First-principles data

The etch step *AsH2 + *AsH → *As + AsH3(g) (AsH3 forming from AsH2 and a neighbouring AsH; once the site has reacted with 3 HBr) on bare GaAs(110) slab (1.35 nm² cell) was studied in r2SCAN+rVV10 (remark: not checked against measurements; other bonds change too; the initial surface may have a lower form), where its reaction energy (to the separated products, at the best site found) equals 0.96 eV.
In adatom/4H-SiC(0001):H (one H on each outermost Si) (unreacted with the surface) was studied in HSE06+D3(BJ)//r2SCAN+rVV10 (remark: the same calculation in r2SCAN+rVV10 missed its lab check), where its binding energy against the free atom (positive if bound) equals 0.56 eV.
Within r2SCAN+rVV10, Ni at the coincidence interface of Cu(111) with two sheets of graphene (one solute atom per 0.66 nm², matched at 12:13 surface cells, rotated by 16.1°, graphene strained by -1.5% and -1.5%) (remark: the same calculation in r2SCAN missed its lab check; an idealized interface, with no sites tried inside the graphene) is found to have a Rice-Wang change in the work of separation per solute atom (negative if embrittling) (solute on the graphene fracture surface) of 3.72 eV and a change in the work of separation per area (solute on the graphene fracture surface) of 0.90 J/m².
Within DFT (PBEsol), zinc diffusing interstitially in rhombohedral LaAlO3 (path: the lowest for long-range travel, charge +2) (remark: not checked against measurements) is found to have a migration barrier of 0.98 eV.